Q: What does PBEsol on HSE06 geometries give for a N vacancy (V_N) in w-AlN (charge +2, spin 1/2, about C3v symmetry, nucleus: Al with 4 N at 1.87 to 1.92 Å, 2.97 Å from the atom with the most spin, mean of 6 alike) (remark: rough, as it's sensitive to the k-mesh; the isotropic part lacks core polarization)?
A: The isotropic ²⁷Al hyperfine coupling a is 8.32 MHz and the axial ²⁷Al hyperfine coupling b (A∥ = a + 2b) is 0.51 MHz.